According to r2SCAN+U, CuMn3Cr2(PO4)6 (P1) has a magnetisation μ0M of 0.11 T and a spin polarisation P(EF) of 100 %.

At the r²SCAN level, ScPdAg2 (Pmmn) shows a Bader partial charge averaged over Sc sites of 1.62 e, a Bader partial charge averaged over Pd sites of -0.86 e and a Bader partial charge averaged over Ag sites of -0.38 e.

According to r²SCAN, Na2US3 (C2/m) has a plasma frequency of 0.39 eV, a root mean square (RMS) electron velocity on the Fermi surface of 1.10 ×10⁵ m/s, a ρ0 × λ of 381 ×10⁻¹⁶ Ω m², a minimum plasma frequency of 0.12 eV, a highest plasma frequency ωp in any direction of 0.48 eV and a resistivity–mean free path product along the best axis of 252 ×10⁻¹⁶ Ω m².

At the HSE06 level, (NH4)2ReCl6 (Fm-3m) shows a theoretical bandgap energy of 2.7 eV.

At the r2SCAN+U level, Ni2V2O7 (nickel(II) pyrovanadate) (C2/m) shows a n(Ni 3d) per atom summed over filled states of 8.1, a VBM-referenced center of mass of the occupied Ni 3d partial DOS of -2.53 eV, a n(V 3d) per atom summed over filled states of 2.9, a VBM-referenced center of mass of the occupied V 3d partial DOS of -3.72 eV, a n(O 2p) per atom summed over filled states of 4.9 and a VBM-referenced center of mass of the occupied O 2p partial DOS of -2.79 eV.

According to r2SCAN with spin–orbit coupling, Cr2Fe5SiB2 (P4/mbm) has a spin magnetisation of 0.23 T.

According to r²SCAN, Y2RhSi3 (P6/mmm) has a 11 component of the elastic stiffness tensor in Voigt notation of 262 GPa, a 12 component of the elastic stiffness tensor in Voigt notation of 86.2 GPa, a 13 component of the elastic stiffness tensor in Voigt notation of 60.0 GPa, a 33 component of the elastic stiffness tensor in Voigt notation of 130 GPa and a 44 component of the elastic stiffness tensor in Voigt notation of 59.7 GPa.

According to r²SCAN, Zr5NiSb3 (P6_3/mcm) has a lightness (L*) of 75, a CIELAB a* of 1, a CIELAB yellow-blue coordinate b* of 4 and a chroma in the CIE L*a*b* colour space of 4.